Computed values

Compound  Symmetry  System  Theory  Remark  Energy of substitution [eV]
L12 Pt3Pb  -  Al_{Pb} defect, 1 in 8  rev-vdW-DF2  -  -2.96
Nb2CP MAX phase  -  Sc_{Nb} defect, 1 in 16  GGA-PBEsol  -  -0.74
BaSrCa2N2Cl2  No. 160  S_{Cl} defect (next to 3 Ca and 3 Sr), 1 in 8  SevenNet-l3i5 (machine-learned potential)  -  0.86
InAl2As3  No. 156  Si_{Al} defect (site 2 of 2), 1 in 8  PET-OMat-S (machine-learned potential)  -  1.45
ordered In0.5Ga0.5P  No. 8  Se_{P} defect (site 2 of 6), 1 in 18  PBEsol+D3  doubtful: it includes the strain energy of another functional's geometry  0.51
MgIn2TiN4  No. 187  Ge_{In} defect, 1 in 8  MACE-MPA-0 (machine-learned potential)  -  -1.00
TiNiSi4  No. 166  Co_{Ni} defect, 1 in 4  PET-OMat-S (machine-learned potential)  -  -0.28
NbWSe4  P-6m2  Sb substituting for W, 1 in 4  MACE-MPA-0 (machine-learned potential)  doubtful: it includes the strain energy of another functional's geometry  2.73
beta-Ti3Au  Pm-3n  Cu substituting for Au, 1 in 8  GGA-PBEsol  -  1.41
Hf2ZrS2Se4  No. 8  As_{S} defect, 1 in 6  r2SCAN+D3(BJ)  -  2.72
ThWB4  No. 65  Ta_{W} defect, 1 in 4  MACE-MPA-0 (machine-learned potential)  -  -0.51
Zn2Mg3O5  Immm  B-for-Zn substitution, 1 of 10 replaced  PET-OMat-S (machine-learned potential)  -  0.99
InCoO3  No. 194  Mg_{Co} defect, 1 in 6  GGA-PBE  -  -3.47
MnTe (manganese telluride)  No. 194  Al_{Mn} defect, 1 in 18  MACE-MPA-0 (machine-learned potential)  -  -0.07
NiO (nickel oxide)  No. 166  Ga_{Ni} defect, 1 in 14  GGA-PBE  -  -1.29
K3BiO3  No. 198  Pb_{Bi} defect, 1 in 4  MACE-MPA-0 (machine-learned potential)  -  0.96
CsAl3  No. 22  Pb_{Al} defect (4-fold site), 1 in 18  GGA-PBE  -  0.15
ThTiB4  No. 65  Lu_{Th} defect, 1 in 4  SevenNet-0 (machine-learned potential)  -  -0.14
MgSnAs2  R3m  In substituting for Mg, 1 in 7  PET-OMAD-S (machine-learned potential)  -  0.23
ullmannite-type PdSbS  P213  Pb substituting for Sb, 1 in 8  GGA-PBEsol  doubtful: it includes the strain energy of another functional's geometry  0.10
Ru8CuAl7  No. 139  In_{Al} defect (site 2 of 3), 1 in 14  PET-OMat-S (machine-learned potential)  -  2.04
ordered Si0.5Ge0.375Sn0.125  No. 156  B_{Si} defect (next to 4 Si), 1 in 16  SevenNet-l3i5 (machine-learned potential)  -  0.93
Sn4As3  No. 166  Cd_{Sn} defect (3-fold site), 1 in 16  PET-OMat-S (machine-learned potential)  -  0.31
LiAlS2  P3m1  Cd substituting for Al, 1 in 9  GGA-PBEsol  -  1.60